DFT results

compound & case & theory & remark & result \\
\hline
amorphous Al$_{2}$O$_{3}$ with 7.2 OH groups/nm² & W atom (bonded to 6 F, and to O of the surface) of intact adsorbed WF6, adsorption density 0.90 nm⁻² & r²SCAN+rVV10 & one small patch, and a learned potential made the glass; the surface is metastable, as it has a lower form; a bond of the surface opens & smallest bonded W–F distance 1.85 Å; d$_{max}$(W–F) 1.91 Å; bond length between adsorbate W and surface O 2.13 Å; Δz above the uppermost heavy atom of the adsorbate-free surface 0.5 Å \\
amorphous HfO2 with 6.7 OH per nm² & W atom (bonded to 6 F, and to O of the surface) of intact adsorbed WF6, coverage 0.84 per nm² & r²SCAN+rVV10 & one small patch, and a learned potential made the glass; partly dissociated, with a bond stretched by over 18%; a bond of the surface opens & smallest bonded W–F distance 1.85 Å; d$_{max}$(W–F) 2.18 Å; bond length between adsorbate W and surface O 1.76 Å; Δz above the uppermost heavy atom of the adsorbate-free surface 0.1 Å \\
amorphous InGaZnO$_{4}$ with 6.9 OH groups/nm² & W atom (in F5W; bonded to 5 F, and to 2 O of the surface) of the adsorbed product of the step O-H* + WF6 → O-WF5* + HF, adsorption density 0.86 nm⁻² & r²SCAN+rVV10 & one small patch, and a learned potential made the glass; the surface is metastable, as it has a lower form; the product may have lower forms & smallest bonded W–F distance 1.85 Å; d$_{max}$(W–F) 2.12 Å; shortest W–O_surf bond distance 1.79 Å; longest adsorbate–surface W–O bond 2.05 Å; Δz above the uppermost heavy atom of the adsorbate-free surface 0.0 Å \\